| Compound | Symmetry | System | Theory | Remark | Result |
|---|---|---|---|---|---|
| hafnium zirconium titanium nitride (Hf$_{3}$Zr$_{3}$Ti$_{2}$N$_{8}$) | Cm | neutral missing zirconium atom (VZr) (site 2 of 3), cell size N$_{atoms}$ = 48 | r2SCAN | - | density of states within about 0.4 eV of the Fermi level 0.316 states/eV per atom |
| D022 TaPd$_{3}$ | I4/mmm | silicon dopant on a palladium site (SiPd) (site 1 of 2), site fraction 1/27 | PBEsol | - | density of states within about 0.4 eV of the Fermi level 0.402 states/eV per atom |
| titanium vanadium nitride (TiV$_{2}$N) | P4/nmm | neutral vanadium on the titanium site, cell size N$_{atoms}$ = 32 | r2SCAN | - | density of states within about 0.4 eV of the Fermi level 0.761 states/eV per atom |
| Rh2NiSn | Fm-3m | - | AM05 | - | density of states within about 0.4 eV of the Fermi level 1.288 states/eV per atom; largest spin moment on one atom 0.570 μB |
| tantalum molybdenum chromium nitride (Ta$_{2}$MoCrN$_{4}$) | P-6m2 | copper dopant on a chromium site (CuCr), site fraction 1/4 | HSE06 | - | density of states within about 0.4 eV of the Fermi level 0.261 states/eV per atom; spin polarisation near the Fermi level 5.97 %; net spin moment of the cell 7.52 μB; largest spin moment on one atom 2.488 μB |
| LaCu3Ga4 | P4/mmm | - | r2SCAN | - | density of states within about 0.4 eV of the Fermi level 0.427 states/eV per atom |
| manganese chromium oxide (Mn$_{4}$CrO$_{8}$) | C2/m | neutral manganese self-interstitial (Mn$_{\mathrm{i}}$), cell size N$_{atoms}$ = 26 | PBEsol | not the ground state | density of states within about 0.4 eV of the Fermi level 0.468 states/eV per atom; spin polarisation near the Fermi level -50.15 %; net spin moment of the cell 35.26 μB; largest spin moment on one atom 3.826 μB |
| La$_{4}$GePTe$_{2}$ | P2/m | neutral missing lanthanum atom (VLa) (next to 1 Ge, 2 P and 3 Te), cell size N$_{atoms}$ = 32 | LDA | - | density of states within about 0.4 eV of the Fermi level 0.264 states/eV per atom |
| zirconium titanium niobium nitride (Zr$_{4}$Ti$_{2}$NbN$_{7}$) | R-3m | scandium dopant on a zirconium site (ScZr) (site 2 of 2), 8.33% Sc substitution | HSE06 | - | density of states within about 0.4 eV of the Fermi level 0.288 states/eV per atom |
| NbMo$_{3}$C$_{2}$N$_{2}$ | P-6m2 | neutral missing molybdenum atom (VMo) (next to 6 C), cell size N$_{atoms}$ = 32 | HSE06 | - | density of states within about 0.4 eV of the Fermi level 0.247 states/eV per atom |
| titanium vanadium chromium carbide (Ti$_{2}$V$_{2}$CrC$_{5}$) | R3m | neutral vanadium on the chromium site, cell size N$_{atoms}$ = 40 | PBEsol | - | density of states within about 0.4 eV of the Fermi level 0.405 states/eV per atom; net spin moment of the cell 0.000 μB; largest spin moment on one atom 0.000 μB |
| intermetallic Pt$_{2}$Al$_{3}$ | P-3m1 | zinc dopant on a platinum site (ZnPt), 8.33% Zn substitution | HSE12s | - | density of states within about 0.4 eV of the Fermi level 0.159 states/eV per atom |
| L12 NbRu$_{3}$ | - | - | HISS | - | density of states within about 0.4 eV of the Fermi level 0.797 states/eV per atom |
| Ti$_{2}$AlC MAX phase | P6$_{3}$/mmc | hafnium dopant on a titanium site (HfTi), site fraction 1/16 | TM | - | density of states within about 0.4 eV of the Fermi level 0.382 states/eV per atom |
| tantalum niobium carbide (Ta$_{5}$Nb$_{3}$C$_{8}$) | P4/mmm | hafnium dopant on a tantalum site (HfTa) (site 2 of 2), site fraction 1/10 | r2SCAN+SOC | - | density of states within about 0.4 eV of the Fermi level 0.314 states/eV per atom |
| strontium iridium germanide (SrIrGe$_{3}$) | Fmm2 | - | SCAN | - | density of states within about 0.4 eV of the Fermi level 0.359 states/eV per atom |